When Cr2VO6 (P42/mnm, no. 136) is calculated with r2SCAN+U (remark: metallic, and in good metals electrons carry most of the heat), the bulk modulus divided by modulus of rigidity is 2.05, the longitudinal sound velocity is 8.99 km s⁻¹, the transverse elastic wave velocity vt is 4.89 km s⁻¹, the average sound velocity is 5.45 km s⁻¹, the θD is 763 K and the κ_min is 2.3 W m⁻¹ K⁻¹.

We ran r²SCAN on La3Ni2Ru (P4/mmm, no. 123) and found that its La 5d orbital occupancy per atom is 2.3, its centroid of the occupied La 5d PDOS (EF = 0) is -2.26 eV, its La 4f orbital occupancy per atom is 0.2, its centroid of the occupied La 4f PDOS (EF = 0) is -1.60 eV, its Ni 3d orbital occupancy per atom is 8.9 and its centroid of the occupied Ni 3d PDOS (EF = 0) is -1.68 eV.

When La6PtSe5 (C2/m, no. 12) is calculated with r2SCAN+rVV10, the imaginary part of the interband dielectric function at 0.5 eV is 48, the imaginary part of the interband dielectric function at 0.75 eV is 43, the imaginary part of the interband dielectric function at 1 eV is 33, the imaginary part of the interband dielectric function at 1.25 eV is 16, the imaginary part of the interband dielectric function at 1.5 eV is 7.5 and the imaginary part of the interband dielectric function at 2 eV is 2.9.

We ran r²SCAN on TlPO3 (P-421c, no. 114) and found that its K0 is 26 GPa.

We ran r2SCAN+rVV10 on Li4Ra3As4 (Immm) and found that its CBM effective mass is 0.42 m₀.

We ran r²SCAN on ScNi2Ge (P63/mmc, no. 194) and found that its Ni NQCC (absolute value) is 12.4 MHz, its highest-frequency Ni NQR line is 6.20 MHz, its germanium electric field gradient (Vzz) is 11.8 ×10²¹ V/m², its quadrupole asymmetry parameter for germanium is 0.00, its Ge NQCC (absolute value) is 55.9 MHz and its highest-frequency Ge NQR line is 9.32 MHz.

When ScZrNiIr (F-43m, no. 216) is calculated with r²SCAN, the V/N is 16.7 Å^3/atom.

When K3Ag3Ta2S8 (C2/c, no. 15) is calculated with r2SCAN+rVV10, the first-neighbor distance r(Ta–S) is 2.27 Å, the first-neighbor distance r(Ag–S) is 2.52 Å and the first-neighbor distance r(K–S) is 3.21 Å.

When Ba2LaGaSe5 (Cmc21, no. 36) is calculated with r2SCAN+rVV10, the ⟨q_Bader⟩(Ba) is 1.46 e, the ⟨q_Bader⟩(La) is 1.83 e, the ⟨q_Bader⟩(Ga) is 1.00 e and the ⟨q_Bader⟩(Se) is -1.15 e.

We ran r2SCAN+U on MgAl4VO8 (R3m, no. 160) and found that its bulk modulus divided by modulus of rigidity is 1.94, its longitudinal sound velocity is 9.40 km s⁻¹, its transverse elastic wave velocity vt is 5.20 km s⁻¹, its average sound velocity is 5.79 km s⁻¹, its θD is 811 K and its κ_min is 2.4 W m⁻¹ K⁻¹.

When CdZn2Cl6 (C2/c) is calculated with r2SCAN+rVV10, the Cd 4d orbital occupancy per atom is 10, the barycentre of the filled part of the Cd 4d band referenced to the valence band edge Ev is -6.61 eV, the Zn 3d orbital occupancy per atom is 10, the barycentre of the filled part of the Zn 3d band referenced to the valence band edge Ev is -4.91 eV, the Cl 3p orbital occupancy per atom is 5.6 and the barycentre of the filled part of the Cl 3p band referenced to the valence band edge Ev is -1.51 eV.

We ran r2SCAN+rVV10 on C3H5N9 (P-1, no. 2) and found that its m*h (∥ [110]) is 2.8 m₀ and its hole mass 9° off [1−10] is 12 m₀.